Computed values

formula, symmetry, system, functional, remark, result
Al3Sc, "Pm-3m, No. 221", "free-standing [110] nanowire (d = 0.47 nm), 6 atoms per repeat, as Al4Sc2", PBEsol on rescaled r2SCAN geometries, not checked against measurements, energy per atom relative to the bulk crystal at 0 K (excess atoms referenced to Sc metal) 1.493 eV/atom; excess energy per unit nominal surface area at 0 K with metallic scandium as the reference for surplus atoms 1.68 J m⁻²
RhSi, "P213, No. 198", "free-standing [100] nanowire (d = 0.84 nm), 20 atoms per repeat, as Rh10Si10", PBEsol on rescaled r2SCAN geometries, not checked against measurements, per-atom excess energy E_exc vs. bulk (0 K) 0.763 eV/atom; effective surface energy γ_eff at 0 K (excess energy per nominal area) 2.00 J m⁻²
Pd2Si, "P-62m, No. 189", "free-standing [0001] nanowire (d = 0.79 nm), 12 atoms per repeat, as Pd8Si4", RPBE on rescaled r2SCAN geometries, not checked against measurements, per-atom excess energy E_exc vs. bulk (0 K) 0.684 eV/atom; effective surface energy γ_eff at 0 K (excess energy per nominal area) 1.48 J m⁻²
CuAl2, "I4/mcm, No. 140", "free-standing (100) slab, 0.5 nm thick,, 5 atomic layers, both faces Al-terminated and cut 1.09 Å above the next Al layer", r²SCAN, not checked against measurements, energy per atom relative to the bulk crystal at 0 K (excess atoms referenced to Al metal) 0.488 eV/atom; excess energy per unit nominal surface area at 0 K with metallic aluminum as the reference for surplus atoms 1.36 J m⁻²
RuAl, "Pm-3m, No. 221", "free-standing [110] nanowire (d = 0.98 nm), 24 atoms per repeat, as Al12Ru12", PBEsol on rescaled r2SCAN geometries, not checked against measurements, per-atom excess energy E_exc vs. bulk (0 K) 0.967 eV/atom; effective surface energy γ_eff at 0 K (excess energy per nominal area) 2.87 J m⁻²
W, "Im-3m, No. 229", "free-standing [110] nanowire (d = 0.6 nm), 8 atoms per repeat", RPBE on rescaled r2SCAN geometries, not checked against measurements, per-atom excess energy E_exc vs. bulk (0 K) 2.189 eV/atom; effective surface energy γ_eff at 0 K (excess energy per nominal area) 3.25 J m⁻²
MoP, P-6m2, "free-standing 0.63 nm diameter [10-10] nanowire, 12 atoms per repeat, as Mo6P6", r²SCAN, not checked against measurements; partly reconstructed from the ideal cut, per-atom excess energy E_exc vs. bulk (0 K) 1.267 eV/atom; effective surface energy γ_eff at 0 K (excess energy per nominal area) 2.21 J m⁻²
TaN, "P-6m2, No. 187", "free-standing [2-1-10] nanowire (d = 0.92 nm), 18 atoms per repeat, as Ta9N9", r²SCAN, "not checked against measurements; magnetic here, unlike the bulk, perhaps spuriously", per-atom excess energy E_exc vs. bulk (0 K) 0.990 eV/atom; effective surface energy γ_eff at 0 K (excess energy per nominal area) 3.37 J m⁻²
Al, "Fm-3m, No. 225", "free-standing [110] nanowire (d = 0.76 nm), 8 atoms per repeat", PBEsol on rescaled r2SCAN geometries, not checked against measurements, per-atom excess energy E_exc vs. bulk (0 K) 0.616 eV/atom; effective surface energy γ_eff at 0 K (excess energy per nominal area) 1.16 J m⁻²
Ru, "P63/mmc, No. 194", "free-standing (0001) slab, 0.21 nm thick,, 1 atomic layer", PBEsol on rescaled r2SCAN geometries, not checked against measurements, per-atom excess energy E_exc vs. bulk (0 K) 2.800 eV/atom; effective surface energy γ_eff at 0 K (excess energy per nominal area) 3.57 J m⁻²
WC, "P-6m2, No. 187", "free-standing [10-10] nanowire (d = 0.65 nm), 16 atoms per repeat, as W8C8", PBEsol on rescaled r2SCAN geometries, not checked against measurements, per-atom excess energy E_exc vs. bulk (0 K) 1.752 eV/atom; effective surface energy γ_eff at 0 K (excess energy per nominal area) 4.40 J m⁻²
CoSi2, "Fm-3m, No. 225", "free-standing (110) slab, 0.75 nm thick,, 4 atomic layers", r²SCAN, not checked against measurements, per-atom excess energy E_exc vs. bulk (0 K) 0.404 eV/atom; effective surface energy γ_eff at 0 K (excess energy per nominal area) 1.94 J m⁻²
MoSi2, "I4/mmm, No. 139", "free-standing [100] nanowire (d = 1.06 nm), 21 atoms per repeat, as Mo7Si14", RPBE on rescaled r2SCAN geometries, not checked against measurements, per-atom excess energy E_exc vs. bulk (0 K) 0.701 eV/atom; effective surface energy γ_eff at 0 K (excess energy per nominal area) 2.18 J m⁻²
NiSi2, "Fm-3m, No. 225", "free-standing (100) slab, 1.79 nm thick,, 13 atomic layers, both faces Si-terminated", PBEsol on rescaled r2SCAN geometries, not checked against measurements, formation energy per atom relative to the bulk compound at 0 K (chemical potential of excess atoms taken from silicon in the diamond structure) 0.136 eV/atom; surface energy per nominal area at 0 K (excess atoms referenced to diamond-cubic Si) 1.50 J m⁻²
TaAs, "I41md, No. 109", "free-standing (112) slab, 0.67 nm thick,, 6 atomic layers, unlike faces with the top one Ta-terminated", r²SCAN, "not checked against measurements; magnetic here, unlike the bulk, perhaps spuriously", per-atom excess energy E_exc vs. bulk (0 K) 0.629 eV/atom; effective surface energy γ_eff at 0 K (excess energy per nominal area) 1.96 J m⁻²
NbAs, "I41md, No. 109", "free-standing [110] nanowire (d = 1.29 nm), 36 atoms per repeat, as Nb18As18", RPBE on rescaled r2SCAN geometries, not checked against measurements; partly reconstructed from the ideal cut, per-atom excess energy E_exc vs. bulk (0 K) 0.404 eV/atom; effective surface energy γ_eff at 0 K (excess energy per nominal area) 1.16 J m⁻²